DFT results

crystal & symmetry & system & functional & remark & result \\
\hline
PtMoSe$_2$Te$_2$ & Pm & - & DFT-LDA & - & N(E) within ~0.2 eV of E$_F$ 0.686 states/eV per atom \\
molybdenum (Mo) & - & pressurized to 4.5 GPa & MS2 & - & N(E) within ~0.2 eV of E$_F$ 0.583 states/eV per atom; average Fermi velocity 8.296 10⁵ m/s \\
Ba2SnZrO6 & P4/mmm & - & DFT (PBEsol) & doubtful & average nearest-neighbor distance 2.241 Å; average nearest-neighbor distance at the 6-coordinate Sn site 2.070 Å \\
La$_3$TiAl$_2$O$_9$ (lanthanum titanium aluminum oxide) & Cmmm & - & DFT (PBEsol) & - & N(E) within ~0.4 eV of E$_F$ 0.258 states/eV per atom; spin polarization P close to the Fermi level 32.04 %; largest atomic spin magnetic moment 0.615 μB \\